Computed values

Within GGA-PBEsol, AgCuGa2Se4 in I-4, #82 is found to have a formation energy per atom of -0.43 eV/atom.

CsKZnSn in Ama2 was studied in r²SCAN, where its formation energy per atom equals -0.24 eV/atom.

Within PET-OMat-S (machine-learned potential), Zr2CdAu in P21/m, #11 is found to have a formation energy per atom of -0.31 eV/atom.

Within rVV10, TaCoTe5 in Cmcm is found to have a formation energy per atom of -0.17 eV/atom.

Na5HCl4 in I4/mmm, #139 was studied in TPSS (remark: doubtful: it includes the strain energy of another functional's geometry), where its formation energy per atom equals -1.51 eV/atom.

Within SevenNet-l3i5 (machine-learned potential), SrSbO3 in C2/m, #12 is found to have a formation energy per atom of -2.03 eV/atom.

Within OFR2, Ta4NbIr5 in P4/mmm (remark: doubtful: it includes the strain energy of another functional's geometry) is found to have a formation energy per atom of -0.59 eV/atom.

Within r²SCAN, BaCuPS4 in I-4, #82 is found to have a formation energy per atom of -0.99 eV/atom.

Ta3V3Co10 in Imm2, #44 was studied in r²SCAN, where its formation energy per atom equals -0.02 eV/atom.

Within GGA-PBEsol, TiVAl2 in P4/mmm, #123 is found to have a formation energy per atom of -0.30 eV/atom.

Within PET-MAD-S 1.6 (machine-learned potential), UB2C in Pmma is found to have a formation energy per atom of -0.52 eV/atom.

BaAgZn2 in R3m, #160 was studied in GGA-PBEsol, where its formation energy per atom equals -0.18 eV/atom.